First-principles data

[r2SCAN] monoclinic Ca2AlIn3O8 (space group Pm, No. 6): cell volume per atom = 13 Å3/atom
[r2SCAN] tetragonal Ag2CdZrS4 (space group I-42m, No. 121): cell volume per atom = 25 Å3/atom
[r2SCAN] rhombohedral CaMgTe2 (space group R-3m, No. 166): theoretical density = 4.521 g cm⁻³, average nearest-neighbor distance = 3.045 Å, unit cell dimension a = 4.356 Å, c lattice constant = 21.43 Å, average of the 6 shortest interatomic distances from the Te site = 3.087 Å
[r2SCAN] hexagonal LiIBr2 (space group P6_3/mmc, No. 194), under uniaxial strain of -2% in the [1-100] direction (remark: doubtful): mean clamped-ion dielectric constant = 4.488, orientationally averaged refractive index in the long-wavelength limit = 2.119
[SCAN] orthorhombic BaSi2, uniaxially strained by -3% along [010], zero transverse strain: calculated bandgap energy = 1.0 eV; vs experiment: unstrained BaSi2 (orthorhombic, BaSi2 type, Pnma): band gap 1.3 eV (300 K, indirect; one of two listed values)
[PET-OMAD-S (machine-learned potential)] chalcopyrite AgAlS2: K_0 = 71 GPa
[PBEsol] trigonal SrCa2Mg6Sb6 (space group P-31m, No. 162): K_0 = 42 GPa
[r2SCAN+D4] hexagonal AuCuGa2O4 (space group P-6m2, No. 187), under 8 GPa pressure: calculated min. direct gap = 2.075 eV
[SevenNet-0 (machine-learned potential)] monoclinic KTl2TaO4 (space group Cm, No. 8) (remark: without LO-TO splitting): highest-frequency Γ mode without LO–TO splitting = 800 cm⁻¹
[DD-r2SCANH] tetragonal MgHgSe2 (space group I-42d, No. 122), under uniaxial strain of +2% in the [001] direction: calculated bandgap energy = 2.0 eV
[LDA] tetragonal KAuTe2 (space group P4/mbm, No. 127): cell volume per atom = 30 Å3/atom
[PBEsol+D3(BJ)] tetragonal Sr2BaAl (space group P4mm, No. 99): cell volume per atom = 40 Å3/atom
[PBEsol] tetragonal CrCoPt2 (space group P4/mmm, No. 123) (remark: doubtful): magnetic moment per atom = 0.3 μ_B/atom
[HSE06] monoclinic FePtNi10 (space group C2/m, No. 12): calculated bandgap energy = 0.0 eV
[PBEsol] GaAl4N2P3 (space group I-4m2): cell volume per atom = 16 Å3/atom
[PBEsol] CuNiO2 (space group C2/m): magnetic moment per atom = 0.2 μ_B/atom